DFT results

Q: What does PET-OMat-S (machine-learned potential) give for Pb3NiBa (space group I4mm)?
A: The Voigt–Reuss–Hill shear modulus is 18.74 GPa, the E_Hill is 49.31 GPa, the second-order elastic constant C11 is 69.57 GPa, the second-order elastic constant C12 is 36.45 GPa, the second-order elastic constant C13 is 31.24 GPa and the second-order elastic constant C33 is 65.36 GPa.

Q: What does PET-OMAD-S (machine-learned potential) give for Zr5MoSi4 (space group P4/m)?
A: The formation energy per atom is -0.90 eV atom⁻¹.

Task: estimate the GGA-PBEsol result for ordered Ba0.8Ca0.2Te (space group R-3m) (+3% biaxial strain in the (0001) plane).
Answer: average volume per atom 40.7 Å^3/atom

Q: What does r2SCAN+SOC give for CrUBa2O6 (space group Fm-3m)?
A: The magnetic moment per atom is 0.40 Bohr magnetons per atom.

Q: What does GGA-PBEsol give for WHf2 (space group C2/m)?
A: The lowest q = 0 optical phonon frequency ν_opt (minus sign if imaginary) is 80.11 1/cm.

Task: estimate the MS2 result for Ru2SrGe2 (space group I4/mmm).
Answer: average volume per atom 19.0 Å^3/atom

Task: estimate the r2SCAN-L result for AgPdAu2 (space group Fm-3m).
Answer: average volume per atom 17.3 Å^3/atom

Task: estimate the WC result for InLaBi2O6 (space group R3).
Answer: conduction-band effective mass 0.91 m₀

Task: estimate the BEEF-vdW result for HfZrNi2Au (space group Cmmm).
Answer: DOS within ~0.2 eV of E_F 0.653 states/eV per atom

Q: What does LDA give for AlLuZnS4 (space group I-4) (remark: doubtful)?
A: The hole eff. mass (directional harmonic avg.) is 0.918 m₀.

Task: estimate the r²SCAN result for a 2D form of Ga3Na3Se4Te2.
Answer: average nearest-neighbour interatomic distance 2.551 Å, vertical distance between the top and bottom atoms 8.299 Å, a-axis length 3.716 Å, length of lattice vector b 18.67 Å and mean bond length between the Na site and its 4 nearest neighbours 3.032 Å

Task: estimate the GGA-PBEsol result for NiLa4O8 (space group Cmmm) (-1% uniaxial strain along [001]).
Answer: E_strain 0.649 meV/atom and uniaxial stress (tension positive) -1.495 GPa